Relaxed structures from a DFT study of Pt on Ge's site at the 90° Shockley partial in Ge (Fd-3m)

They can include metastable forms and reference structures, such as a clean host or a free molecule. Learned potentials proposed many of the starting structures, and made any amorphous part.

The defect in the dipole's cell (Ge575Pt), relaxed in r2SCAN:
576
Lattice="19.6666 -19.7399 -0.006 21.9507 19.7399 -0.0039 0 0 16.0607" pbc="T T T"
Ge 24.108 -13.556 0.043
Ge 19.502 -12.733 0.044
Ge 26.374 -12.684 0.028
Ge 12.455 -10.292 0.036
Ge 19.466 -10.271 -0.004
Ge 14.793 -9.452 0.001
Ge 32.077 6.036 0.029
Ge 34.41 6.943 0.047
Ge 29.753 10.274 0.026
Ge 15.838 12.7 0.035
Ge 22.711 12.746 0.04
Ge 18.105 13.568 0.043
Ge 25.023 13.567 0.048
Ge 21.945 -16.854 0.112
Ge 17.336 -16.015 0.125
Ge 17.192 -13.557 0.058
Ge 7.8 -6.956 0.052
Ge 10.13 -6.05 0.051
Ge 10.119 -3.524 0.072
Ge 33.171 -3.01 0.104
Ge 5.277 -2.871 0.118
Ge 9.037 3.029 0.117
Ge 4.546 3.731 0.107
Ge 18.009 16.021 0.106
Ge 24.921 16.028 0.098
Ge 20.28 16.862 0.111
Ge 39.641 -0.417 0.207
Ge 2.59 0.424 0.211
Ge 37 2.873 0.158
Ge 4.943 -0.41 0.275
Ge 37.291 0.41 0.275
Ge 32.738 -0.626 0.542
Ge 9.486 0.65 0.549
Ge 30.35 -0.641 1.473
Ge 11.861 0.667 1.49
Ge 25.762 0.428 1.747
Ge 29.904 -3.023 1.85
Ge 16.444 -0.414 1.758
Ge 23.4 -0.4 1.816
Ge 18.804 0.414 1.819
Ge 29.775 -10.22 1.933
Ge 32.085 -7.079 1.926
Ge 25.231 -6.981 1.936
Ge 20.664 -6.16 1.939
Ge 27.531 -6.175 1.911
Ge 20.776 -3.698 1.895
Ge 27.591 -3.734 1.867
Ge 13.728 -3.632 1.898
Ge 16.13 -2.864 1.889
Ge 23.108 -2.853 1.881
Ge 19.093 2.867 1.883
Ge 26.079 2.877 1.87
Ge 12.303 3.049 1.862
Ge 28.491 3.64 1.86
Ge 21.424 3.711 1.891
Ge 14.614 3.758 1.872
Ge 28.543 6.123 1.945
Ge 14.675 6.198 1.916
Ge 21.537 6.173 1.936
Ge 16.975 7 1.938
Ge 23.868 6.998 1.944
Ge 10.12 7.105 1.935
Ge 12.431 10.244 1.937
Ge 22.959 -12.727 2.044
Ge 15.971 -10.273 2.014
Ge 22.92 -10.271 1.994
Ge 18.3 -9.454 1.998
Ge 11.289 -9.43 2.044
Ge 25.21 -9.427 1.979
Ge 18.335 -6.988 1.952
Ge 11.303 -6.919 2.046
Ge 34.356 -6.239 2.038
Ge 13.661 -6.118 1.96
Ge 7.85 6.26 2.048
Ge 30.906 6.908 2.031
Ge 16.998 9.446 1.983
Ge 30.92 9.42 2.036
Ge 23.905 9.463 1.992
Ge 19.288 10.288 1.992
Ge 26.235 10.281 2.005
Ge 19.253 12.743 2.044
Ge 26.212 12.753 2.049
Ge 18.508 -16.847 2.137
Ge 20.792 -16.015 2.118
Ge 13.671 -13.589 2.071
Ge 20.668 -13.559 2.059
Ge 15.996 -12.747 2.057
Ge 6.588 -6.152 2.068
Ge 34.296 -3.804 2.107
Ge 6.51 -3.675 2.11
Ge 36.523 -2.886 2.116
Ge 8.827 -2.772 2.121
Ge 33.392 2.779 2.093
Ge 5.691 2.896 2.125
Ge 35.715 3.675 2.116
Ge 7.911 3.828 2.113
Ge 21.547 13.572 2.054
Ge 21.442 16.028 2.109
Ge 23.733 16.858 2.115
Ge 1.478 -0.418 2.213
Ge 40.75 0.428 2.208
Ge 36.17 -0.434 2.302
Ge 6.052 0.443 2.305
Ge 8.431 -0.327 2.486
Ge 33.791 0.344 2.487
Ge 12.926 -0.313 3.572
Ge 29.284 0.33 3.561
Ge 26.882 -0.407 3.733
Ge 15.323 0.425 3.74
Ge 19.925 -0.418 3.832
Ge 22.278 0.43 3.829
Ge 28.63 -9.437 3.943
Ge 28.632 -7.017 3.923
Ge 30.946 -6.312 3.923
Ge 24.117 -6.141 3.938
Ge 30.95 -3.909 3.886
Ge 17.281 -3.699 3.902
Ge 24.221 -3.682 3.892
Ge 19.641 -2.873 3.898
Ge 26.54 -2.854 3.867
Ge 12.557 -2.764 3.897
Ge 29.647 2.78 3.877
Ge 15.661 2.872 3.87
Ge 22.562 2.885 3.891
Ge 17.976 3.698 3.891
Ge 24.927 3.708 3.887
Ge 11.256 3.933 3.895
Ge 18.086 6.157 3.939
Ge 25.025 6.175 3.944
Ge 11.26 6.336 3.931
Ge 13.574 7.041 3.928
Ge 20.395 6.998 3.947
Ge 13.576 9.463 3.948
Ge 26.374 -12.684 4.044
Ge 19.464 -10.273 4.011
Ge 26.34 -10.25 3.992
Ge 14.793 -9.452 4.017
Ge 21.775 -9.443 3.996
Ge 14.824 -6.967 3.972
Ge 21.807 -6.983 3.952
Ge 17.177 -6.166 3.954
Ge 27.381 6.972 3.958
Ge 20.431 9.459 3.994
Ge 27.411 9.456 4.007
Ge 15.866 10.272 3.994
Ge 22.742 10.286 4.004
Ge 29.753 10.283 4.044
Ge 15.834 12.708 4.048
Ge 21.949 -16.855 4.131
Ge 17.292 -16.02 4.124
Ge 17.185 -13.558 4.073
Ge 24.108 -13.556 4.058
Ge 19.498 -12.736 4.059
Ge 12.454 -10.289 4.053
Ge 7.8 -6.951 4.07
Ge 10.131 -6.047 4.066
Ge 10.12 -3.523 4.088
Ge 33.17 -3.009 4.129
Ge 5.278 -2.871 4.133
Ge 36.932 2.877 4.148
Ge 9.039 3.029 4.132
Ge 32.09 3.526 4.086
Ge 4.549 3.731 4.125
Ge 32.075 6.046 4.06
Ge 34.409 6.946 4.072
Ge 22.711 12.747 4.053
Ge 18.103 13.571 4.058
Ge 25.023 13.57 4.063
Ge 18.004 16.024 4.12
Ge 24.921 16.03 4.112
Ge 20.274 16.867 4.124
Ge 39.63 -0.412 4.219
Ge 2.591 0.423 4.226
Ge 4.944 -0.41 4.29
Ge 37.273 0.418 4.291
Ge 32.725 -0.63 4.567
Ge 9.486 0.65 4.564
Ge 30.343 -0.644 5.5
Ge 11.862 0.668 5.504
Ge 16.443 -0.415 5.772
Ge 23.398 -0.401 5.83
Ge 18.802 0.414 5.833
Ge 25.759 0.428 5.767
Ge 29.775 -10.219 5.949
Ge 32.086 -7.078 5.945
Ge 27.53 -6.176 5.927
Ge 20.775 -3.698 5.91
Ge 27.589 -3.736 5.885
Ge 13.728 -3.632 5.912
Ge 29.902 -3.026 5.87
Ge 16.13 -2.865 5.903
Ge 23.108 -2.853 5.896
Ge 19.086 2.867 5.891
Ge 26.068 2.877 5.893
Ge 12.305 3.049 5.878
Ge 28.475 3.642 5.897
Ge 21.413 3.711 5.895
Ge 14.616 3.757 5.887
Ge 14.675 6.198 5.931
Ge 21.535 6.173 5.947
Ge 15.97 -10.274 6.031
Ge 22.918 -10.273 6.009
Ge 18.299 -9.455 6.013
Ge 25.209 -9.428 5.994
Ge 18.334 -6.989 5.967
Ge 25.23 -6.983 5.951
Ge 20.664 -6.16 5.954
Ge 13.661 -6.118 5.975
Ge 28.537 6.126 5.965
Ge 16.975 7.001 5.951
Ge 23.865 7.001 5.955
Ge 10.12 7.105 5.951
Ge 16.998 9.447 5.995
Ge 23.903 9.465 6.004
Ge 12.431 10.245 5.955
Ge 19.289 10.289 6.007
Ge 26.232 10.284 6.016
Ge 18.48 -16.847 6.14
Ge 20.775 -16.017 6.125
Ge 13.666 -13.587 6.097
Ge 20.665 -13.561 6.072
Ge 15.993 -12.748 6.075
Ge 22.958 -12.729 6.058
Ge 11.287 -9.431 6.063
Ge 11.303 -6.92 6.061
Ge 34.357 -6.237 6.057
Ge 6.587 -6.149 6.083
Ge 34.298 -3.803 6.129
Ge 6.509 -3.673 6.126
Ge 36.523 -2.883 6.133
Ge 8.828 -2.772 6.135
Ge 5.695 2.896 6.14
Ge 35.7 3.678 6.147
Ge 7.914 3.828 6.129
Ge 7.851 6.26 6.063
Ge 30.9 6.913 6.056
Ge 30.917 9.424 6.055
Ge 19.252 12.745 6.059
Ge 26.211 12.756 6.062
Ge 21.546 13.573 6.068
Ge 21.438 16.03 6.122
Ge 23.73 16.86 6.129
Ge 1.474 -0.416 6.226
Ge 40.741 0.43 6.22
Ge 33.378 2.784 6.184
Ge 36.163 -0.432 6.323
Ge 6.054 0.443 6.32
Ge 8.433 -0.328 6.503
Ge 33.782 0.341 6.512
Ge 12.926 -0.312 7.587
Ge 29.278 0.335 7.584
Ge 19.922 -0.419 7.846
Ge 26.879 -0.407 7.752
Ge 15.323 0.424 7.755
Ge 22.274 0.429 7.844
Ge 28.634 -7.013 7.94
Ge 30.949 -6.306 7.943
Ge 30.954 -3.898 7.907
Ge 17.28 -3.699 7.917
Ge 24.219 -3.682 7.908
Ge 19.639 -2.873 7.912
Ge 26.538 -2.854 7.883
Ge 12.557 -2.765 7.912
Ge 29.625 2.789 7.918
Ge 15.665 2.872 7.886
Ge 22.536 2.885 7.896
Ge 17.982 3.697 7.906
Ge 24.884 3.712 7.887
Ge 11.257 3.933 7.911
Ge 11.261 6.336 7.947
Ge 13.575 7.04 7.943
Ge 19.463 -10.275 8.026
Ge 26.341 -10.248 8.006
Ge 14.791 -9.453 8.034
Ge 21.774 -9.444 8.011
Ge 28.631 -9.435 7.959
Ge 14.823 -6.968 7.987
Ge 21.805 -6.983 7.967
Ge 17.176 -6.166 7.969
Ge 24.116 -6.141 7.953
Ge 18.088 6.158 7.953
Ge 25.015 6.177 7.955
Ge 20.397 6.996 7.962
Ge 27.367 6.982 7.97
Ge 13.578 9.46 7.963
Ge 20.432 9.458 8.008
Ge 27.405 9.462 8.019
Ge 15.869 10.268 8.008
Ge 22.743 10.285 8.019
Ge 21.944 -16.854 8.138
Ge 17.291 -16.02 8.144
Ge 17.184 -13.56 8.09
Ge 24.108 -13.555 8.072
Ge 19.498 -12.737 8.074
Ge 26.374 -12.683 8.058
Ge 12.452 -10.293 8.071
Ge 7.797 -6.95 8.086
Ge 10.129 -6.05 8.081
Ge 10.119 -3.524 8.104
Ge 5.277 -2.87 8.147
Ge 9.04 3.03 8.148
Ge 4.546 3.731 8.134
Ge 32.061 6.049 8.089
Ge 34.402 6.941 8.099
Ge 29.748 10.284 8.06
Ge 15.837 12.703 8.062
Ge 22.711 12.747 8.067
Ge 18.104 13.572 8.074
Ge 25.023 13.569 8.077
Ge 18.004 16.026 8.137
Ge 24.92 16.03 8.126
Ge 20.275 16.867 8.14
Ge 33.175 -2.999 8.152
Ge 39.629 -0.412 8.235
Ge 2.59 0.424 8.239
Ge 36.929 2.873 8.169
Ge 32.07 3.532 8.188
Ge 4.943 -0.409 8.303
Ge 37.272 0.415 8.309
Ge 32.726 -0.613 8.598
Ge 9.486 0.651 8.579
Ge 30.34 -0.631 9.526
Ge 11.862 0.668 9.52
Ge 16.443 -0.414 9.788
Ge 23.392 -0.405 9.846
Ge 18.803 0.414 9.848
Ge 25.749 0.423 9.784
Ge 27.529 -6.176 9.943
Ge 20.771 -3.7 9.925
Ge 27.588 -3.734 9.901
Ge 13.726 -3.632 9.929
Ge 29.899 -3.019 9.89
Ge 16.128 -2.866 9.918
Ge 23.103 -2.856 9.911
Ge 19.09 2.868 9.912
Ge 26.004 2.875 9.884
Ge 12.306 3.05 9.894
Ge 28.374 3.638 9.895
Ge 21.42 3.71 9.918
Ge 14.617 3.757 9.903
Ge 14.677 6.198 9.946
Ge 15.969 -10.276 10.046
Ge 22.919 -10.272 10.024
Ge 29.775 -10.22 9.964
Ge 18.3 -9.456 10.029
Ge 25.209 -9.428 10.009
Ge 32.087 -7.082 9.96
Ge 18.332 -6.99 9.982
Ge 25.229 -6.982 9.966
Ge 20.663 -6.162 9.969
Ge 13.659 -6.121 9.991
Ge 28.519 6.121 9.965
Ge 21.536 6.173 9.964
Ge 16.977 7 9.967
Ge 23.866 6.999 9.973
Ge 10.12 7.104 9.966
Ge 16.999 9.446 10.011
Ge 23.904 9.464 10.021
Ge 12.431 10.242 9.968
Ge 19.29 10.286 10.022
Ge 26.233 10.282 10.035
Ge 20.784 -16.016 10.136
Ge 13.667 -13.597 10.121
Ge 20.667 -13.56 10.087
Ge 15.995 -12.75 10.091
Ge 22.959 -12.729 10.073
Ge 11.282 -9.439 10.079
Ge 11.301 -6.922 10.078
Ge 34.361 -6.245 10.069
Ge 6.586 -6.148 10.098
Ge 34.3 -3.814 10.142
Ge 6.508 -3.671 10.141
Ge 8.827 -2.771 10.15
Ge 7.911 3.828 10.142
Ge 7.85 6.26 10.078
Ge 30.885 6.902 10.087
Ge 30.91 9.422 10.073
Ge 19.255 12.743 10.072
Ge 26.21 12.755 10.079
Ge 21.548 13.572 10.083
Ge 21.441 16.028 10.136
Ge 23.732 16.858 10.144
Ge 18.495 -16.847 10.151
Ge 36.521 -2.885 10.152
Ge 1.477 -0.418 10.239
Ge 40.749 0.428 10.234
Ge 5.691 2.896 10.153
Ge 35.7 3.666 10.179
Ge 36.164 -0.428 10.346
Ge 6.052 0.443 10.335
Ge 33.352 2.806 10.326
Ge 8.432 -0.326 10.517
Ge 33.781 0.335 10.558
Ge 12.925 -0.312 11.602
Ge 29.288 0.405 11.585
Ge 26.897 -0.396 11.762
Ge 15.323 0.425 11.771
Ge 29.67 2.901 11.823
Ge 30.951 -3.908 11.92
Ge 17.277 -3.7 11.933
Ge 24.22 -3.679 11.922
Ge 19.637 -2.874 11.929
Ge 12.556 -2.765 11.928
Ge 26.538 -2.846 11.896
Ge 19.921 -0.418 11.863
Ge 22.274 0.429 11.861
Ge 15.665 2.873 11.903
Ge 22.547 2.886 11.925
Ge 17.982 3.697 11.924
Ge 24.901 3.708 11.922
Ge 11.256 3.933 11.926
Ge 19.466 -10.272 12.041
Ge 26.34 -10.25 12.022
Ge 14.786 -9.465 12.049
Ge 21.777 -9.443 12.026
Ge 28.63 -9.437 11.974
Ge 14.818 -6.973 12.003
Ge 21.806 -6.982 11.982
Ge 28.632 -7.017 11.954
Ge 30.946 -6.312 11.955
Ge 17.173 -6.17 11.984
Ge 24.117 -6.139 11.969
Ge 18.088 6.158 11.97
Ge 25.02 6.175 11.975
Ge 11.261 6.336 11.961
Ge 13.575 7.039 11.958
Ge 20.398 6.996 11.979
Ge 27.374 6.972 11.988
Ge 13.578 9.46 11.978
Ge 20.432 9.457 12.025
Ge 27.406 9.455 12.037
Ge 15.87 10.266 12.025
Ge 22.744 10.284 12.035
Ge 17.192 -13.557 12.103
Ge 24.108 -13.556 12.087
Ge 19.503 -12.734 12.089
Ge 26.373 -12.684 12.074
Ge 12.444 -10.311 12.084
Ge 7.795 -6.948 12.102
Ge 10.128 -6.048 12.096
Ge 10.118 -3.522 12.118
Ge 32.037 5.915 12.072
Ge 34.368 6.899 12.108
Ge 29.746 10.285 12.075
Ge 15.838 12.701 12.077
Ge 22.711 12.746 12.084
Ge 18.106 13.566 12.087
Ge 25.023 13.568 12.094
Ge 18.009 16.022 12.149
Ge 24.921 16.029 12.143
Ge 21.945 -16.855 12.154
Ge 17.319 -16.018 12.152
Ge 33.176 -3.021 12.164
Ge 5.277 -2.871 12.163
Ge 39.64 -0.414 12.248
Ge 36.969 2.886 12.187
Ge 9.038 3.03 12.162
Pt 32.018 3.465 12.224
Ge 4.546 3.73 12.15
Ge 20.279 16.864 12.154
Ge 4.943 -0.409 12.319
Ge 2.589 0.423 12.254
Ge 37.294 0.421 12.322
Ge 32.739 -0.648 12.62
Ge 9.485 0.651 12.594
Ge 30.341 -0.624 13.509
Ge 11.861 0.668 13.535
Ge 16.443 -0.414 13.804
Ge 25.756 0.427 13.79
Ge 20.773 -3.698 13.94
Ge 27.585 -3.735 13.911
Ge 13.727 -3.632 13.943
Ge 29.892 -3.01 13.89
Ge 16.129 -2.866 13.935
Ge 23.106 -2.854 13.926
Ge 23.396 -0.403 13.861
Ge 18.803 0.414 13.865
Ge 19.091 2.868 13.93
Ge 26.057 2.875 13.919
Ge 12.305 3.05 13.909
Ge 28.46 3.639 13.882
Ge 21.421 3.71 13.938
Ge 14.617 3.757 13.918
Ge 22.919 -10.273 14.04
Ge 29.775 -10.22 13.979
Ge 18.303 -9.453 14.043
Ge 25.209 -9.428 14.025
Ge 32.087 -7.083 13.973
Ge 18.334 -6.988 13.997
Ge 25.228 -6.983 13.981
Ge 20.664 -6.16 13.984
Ge 27.528 -6.176 13.955
Ge 13.659 -6.121 14.006
Ge 33.503 2.808 14.029
Ge 28.527 6.117 13.996
Ge 14.676 6.198 13.961
Ge 21.537 6.173 13.982
Ge 16.977 6.999 13.984
Ge 23.867 6.998 13.99
Ge 10.12 7.104 13.981
Ge 16.999 9.445 14.028
Ge 23.904 9.463 14.038
Ge 12.431 10.241 13.983
Ge 19.29 10.286 14.038
Ge 13.68 -13.601 14.116
Ge 20.667 -13.56 14.103
Ge 16 -12.745 14.103
Ge 22.959 -12.729 14.089
Ge 15.974 -10.273 14.06
Ge 11.285 -9.437 14.088
Ge 11.301 -6.92 14.09
Ge 34.362 -6.25 14.087
Ge 6.586 -6.149 14.116
Ge 7.849 6.259 14.093
Ge 30.896 6.885 14.066
Ge 30.919 9.413 14.072
Ge 26.234 10.28 14.05
Ge 19.254 12.743 14.089
Ge 26.21 12.753 14.095
Ge 21.548 13.571 14.099
Ge 18.498 -16.848 14.172
Ge 20.785 -16.017 14.155
Ge 34.307 -3.819 14.155
Ge 6.508 -3.672 14.157
Ge 36.531 -2.894 14.162
Ge 8.826 -2.772 14.166
Ge 5.69 2.896 14.169
Ge 35.792 3.668 14.217
Ge 7.91 3.827 14.158
Ge 21.442 16.027 14.153
Ge 23.732 16.858 14.16
Ge 1.478 -0.418 14.257
Ge 36.18 -0.442 14.348
Ge 40.75 0.427 14.252
Ge 6.052 0.443 14.351
Ge 8.431 -0.326 14.532
Ge 33.826 0.358 14.529
Ge 12.925 -0.313 15.617
Ge 29.285 0.339 15.599
Ge 26.885 -0.405 15.774
Ge 15.322 0.425 15.787
Ge 30.948 -3.901 15.922
Ge 17.281 -3.698 15.948
Ge 24.221 -3.681 15.937
Ge 19.64 -2.873 15.944
Ge 26.539 -2.851 15.911
Ge 12.556 -2.765 15.943
Ge 19.925 -0.418 15.879
Ge 22.277 0.43 15.875
Ge 29.657 2.793 15.882
Ge 15.664 2.873 15.918
Ge 22.556 2.884 15.941
Ge 17.981 3.697 15.941
Ge 24.916 3.709 15.936
Ge 11.254 3.933 15.941
Ge 26.341 -10.249 16.037
Ge 21.776 -9.442 16.042
Ge 28.63 -9.435 15.988
Ge 14.824 -6.967 16.018
Ge 21.807 -6.982 15.997
Ge 28.632 -7.015 15.967
Ge 30.947 -6.307 15.965
Ge 17.177 -6.165 15.999
Ge 24.117 -6.14 15.984
Ge 32.117 3.517 16.032
Ge 18.088 6.158 15.986
Ge 25.022 6.174 15.992
Ge 11.26 6.336 15.976
Ge 13.574 7.039 15.973
Ge 20.398 6.997 15.994
Ge 27.375 6.974 16.007
Ge 13.577 9.459 15.993
Ge 20.431 9.458 16.041
Ge 15.868 10.266 16.042
Ge 27.409 9.456 16.053
Ge 22.743 10.284 16.051
